Simulation summary

LDA predicts that substitutional P on the As site in hexagonal As2 Fe1 Zr6 (No. 189) (1 in 6) has a density of states within about 0.4 eV of the Fermi level of 0.922 states/eV per atom.

GAM gives monoclinic Ca1 Cl1 Fe1 O2 (No. 12) (remark: not the ground state) a largest spin moment on one atom of 3.995 μB.

r²SCAN gives Tl2O6BrCl (R3m) a volume of 17.5 Å³ per atom.

LDA gives tetragonal Pb7 S2 Se2 Sn1 Te4 (No. 107) (remark: doubtful: it includes the strain energy of another functional's geometry) an energy of mixing from Pb4SSeTe2 and Sn4SSeTe2 in the P4mm structure of -2.871 meV/atom.

PET-OMat-S (machine-learned potential) gives Ni substituting for Au in HfZr2PtAu2Al3 (Amm2) (1 in 8) a substitution energy of 0.16 eV.

r²SCAN gives substitutional Au on the Zn site in monoclinic Ga2 Ti5 Zn1 (No. 12) (1 in 4) a substitution energy of -0.61 eV.

HSE predicts that a neutral Co-on-Mg antisite defect in tetragonal C1 Co1 Mg1 Ni2 (No. 123) (30-atom cell) has a density of states within about 0.4 eV of the Fermi level of 0.143 states/eV per atom, a spin polarisation near the Fermi level of 3.74 %, a net spin moment of the cell of 8.89 μB and a largest spin moment on one atom of 2.395 μB.

rVV10 predicts that a nanosheet of rhombohedral Bi2 Se2 Te1 (No. 160) (2 layers) has a cleavage energy of 0.44 J/m².

GGA-PBEsol predicts that the (100) surface plane of tetragonal As1 Te1 U1 (No. 129) (8.1 Å film) has a mean distance to the nearest neighbour of 2.874 Å, a distance between the film's outermost nuclei of 6.505 Å and a shortest distance between two atoms of 2.631 Å.

optB88-vdW gives monoclinic Hf1 S1 Se3 Te2 Zr2 (No. 8) a density of states within about 0.4 eV of the Fermi level of 0.171 states/eV per atom.

GGA-PBEsol predicts that a neutral missing Mg atom (site 1 of 2) in triclinic Mg1 Sb1 Sn1 (No. 1) (24-atom cell, from the pure elements) has a defect formation energy of 1.76 eV.

GGA-PBEsol gives the (001) surface plane of PbFCl-type NdSF (20.4 Å film) an ionization potential of 5.80 eV.

r²SCAN predicts that a neutral missing Ga atom (next to 4 P) in monoclinic As1 Ga2 In4 P5 (No. 6) (24-atom cell, from the pure elements) has a defect formation energy of 4.66 eV.

r²SCAN predicts that the (110) surface plane of orthorhombic Ag1 Cu9 (No. 47) (4.2 Å film) has a work function of 4.76 eV.

HSE gives the neutral F self-interstitial in trigonal Cs1 F6 Rb1 Te1 (No. 143) (27-atom cell) a calculated widest gap near the Fermi level of 3.884 eV, a calculated gap between filled and empty levels of 1.645 eV, a net spin moment of the cell of 1 μB and a largest spin moment on one atom of 0.201 μB.

GGA-PBEsol gives the (112̄0) surface plane of rhombohedral Ge4 Ni1 Pd2 (No. 166) (5.8 Å film) (remark: doubtful) a density of states within about 0.2 eV of the Fermi level of 0.461 states/eV per atom.

HSE gives substitutional In on the Ni site in orthorhombic Ba1 Ni1 O2 (No. 63) (1 in 8) (remark: doubtful: it includes the strain energy of another functional's geometry) a substitution energy of 2.34 eV.

PET-OMat-S (machine-learned potential) predicts that Rb2NiCl5 (I4mm) has a shear modulus (Hill average) of 5.80 GPa, a Young's modulus (Hill average) of 14.81 GPa, an elastic constant C11 of 18.05 GPa, an elastic constant C12 of 7.13 GPa, an elastic constant C13 of 8.37 GPa and an elastic constant C33 of 15.61 GPa.

r²SCAN gives the (110) surface plane of cubic Mn1 Mo1 Nb1 Ta1 (No. 216) (4.4 Å film) a surface energy of 2.80 J/m².

PET-OMAD-S (machine-learned potential) gives a neutral missing Y atom (12-fold site) in hexagonal Ru1 Sb2 Y6 (No. 189) (27-atom cell, from the pure elements) a defect formation energy of 1.99 eV.

GGA-PBEsol gives rhombohedral Ge1 Si1 (No. 146) a density of states within about 0.4 eV of the Fermi level of 0.203 states/eV per atom.

r²SCAN+D3(BJ) predicts that substitutional Ge on the In site in trigonal Ga5 In1 S6 (No. 156) (1 in 4) has a lattice constant a of 3.619 Å, a lattice constant c of 23.55 Å, a mean distance from the doped site to its 4 nearest neighbours of 2.457 Å and a change in volume per atom of -0.385 %.

r²SCAN predicts that I substituting for Se (next to 3 Cu and 1 Ti) in TiCu6GeSe8 (I-4m2) (1 in 16) has a lattice constant a of 7.862 Å, a lattice constant c of 11.06 Å, a mean distance from the doped site to its 4 nearest neighbours of 2.864 Å and a change in volume per atom of 0.488 %.

HSE12s gives W substituting for Pt (site 3 of 3) in Pt3Al (P4/mbm) (1 in 24) (remark: doubtful: the cells may differ in a second way, such as a distortion that only some of them made, so their differences needn't come from the stated change) a density of states within about 0.4 eV of the Fermi level of 0.375 states/eV per atom.

r²SCAN predicts that the (110) surface plane of orthorhombic O1 S2 Sb2 (No. 36) (7.4 Å film) has an electron affinity of 3.62 eV.

r²SCAN+rVV10 gives the (001) surface plane of monoclinic Cu2 S3 Zr1 (No. 12) (6.4 Å film) a surface energy of 0.60 J/m².

r²SCAN predicts that Pd substituting for Ag (4-fold site) in Sr2Ag3InBi4 (C222) (1 in 9) has a substitution energy of -0.32 eV.

PET-OMAD-S (machine-learned potential) gives tetragonal Se3 Sr4 Te1 (No. 139) a shear modulus (Hill average) of 25.65 GPa, a Young's modulus (Hill average) of 64.59 GPa, an elastic constant C11 of 100.8 GPa, an elastic constant C12 of 16.50 GPa, an elastic constant C13 of 16.36 GPa and an elastic constant C33 of 102.3 GPa.

LDA predicts that the (010) surface of Pb4SnSe2Te3 (Imm2) (6.3 Å film) has an ionization potential of 4.62 eV.

HSE gives a neutral In-on-Nb antisite in InNbO4 (Pnc2) (24-atom cell) a calculated widest gap near the Fermi level of 3.016 eV, a calculated gap between filled and empty levels of 1.531 eV, a net spin moment of the cell of 2 μB and a largest spin moment on one atom of 0.806 μB.

WC gives Li3NdBi2 (P-3m1) a net moment of 0.53 μB per atom.

MACE-MPA-0 (machine-learned potential) gives the neutral H interstitial in tetragonal Nb1 Ni14 Zn1 (No. 123) (32-atom cell, from the pure elements) a defect formation energy of -0.21 eV.